Calculated properties

clean TiN(100), H2 adsorbed on a full inhibitor layer of hexamethyldisilazane (bound by SiMe3(NHSiMe3) → Si2C6H18N* + ½ H2; 1.7 per nm²), supercell area of 1.78 nm²
functional: r2SCAN+rVV10
μ_cell(after adsorption) − μ_cell(before adsorption), positive for the positive end outward: 0.00 e Å
Δφ on adsorption: -0.01 eV
ZPE correction to E_ads: 0.02 eV
entropy change upon adsorption within the harmonic approximation, T = 250 °C, p = 1 bar: -42 J/(mol K)